[PBE+D4] Ga5Al2PAs6 (Cm), Sb substituting for As (site 5 of 6), 1 in 18: computed width of the largest electronic gap close to EF = 0.610 eV, computed energy gap between occupied and unoccupied states = 0.610 eV
[DFT (PBEsol)] Ti5C2N3 (R-3m), B substituting for C, 25% B: lattice parameter along the a axis = 3.005 angstrom, unit cell dimension c = 37.02 angstrom, mean dopant–neighbour distance over the 6 closest atoms = 2.191 angstrom, atomic volume change ΔΩ/Ω0 = 1.166 %
[DFT (PBEsol)] cubic dilithium sulfide, point defect Cl(S), 12.5% Cl-doped (remark: doubtful): net magnetic moment of the simulation cell (spin only) = 0.250 μB, maximum local spin moment = 0.002 μB
[r2SCAN meta-GGA] ThCr2Si2-type Ru2BaAs2, (1 0 1)-oriented surface, slab thickness = 7.9 Å: near-Fermi-level density of states (DOS, window half-width ≈ 0.2 eV) = 0.817 states/eV per atom
[RPBE] V2RuCoSi2 (Pmn21), (100) surface, 3.7 Å film (remark: doubtful: it includes the strain energy of another functional's geometry): E_surf = 2.28 J/m²
[PET-OMat-S (machine-learned potential)] InAlO3 (R3c), Si substituting for Al, 1 in 8: ΔE_sub = 2.10 eV
[DFT (PBEsol)] orthorhombic Li2CPN (No. 42): ρ = 1.319 g/cm^3, mean nearest-neighbour distance = 1.740 angstrom, ⟨dNN⟩ for N = 1.216 angstrom, ⟨dNN⟩ for P = 1.671 angstrom
[DFT-LDA] orthorhombic AlSc2N3 (No. 71): computed VBM–CBM gap = 0.38 eV
[DFT (PBEsol)] orthorhombic dicobalt silicide (No. 62), (1 0 0)-oriented surface, slab thickness = 7.2 Å: near-Fermi-level density of states (DOS, window half-width ≈ 0.2 eV) = 1.141 states/eV per atom, spin polarisation near the Fermi level = -39.47 %, maximum local spin moment = 1.429 μB
[DFT (PBEsol)] cubic ZnAg3 (No. 221), point defect Zn(Ag) (q = 0), supercell size: 32 atoms: near-Fermi-level density of states (DOS, window half-width ≈ 0.4 eV) = 0.279 states/eV per atom
[SevenNet-l3i5 (machine-learned potential)] tetragonal rhodium(IV) oxide (No. 136), point defect B(i) (q = 0), 24-atom supercell, O-rich conditions: formation enthalpy = -3.32 eV
[HSE06 hybrid DFT] tetragonal ZnMgCd2Te4 (No. 82), point defect Al(Cd) (site 2 of 2), on 1 of 8 sublattice sites: computed width of the largest electronic gap close to EF = 1.444 eV, computed energy gap between occupied and unoccupied states = 0.000 eV, maximum local spin moment = 0.085 μB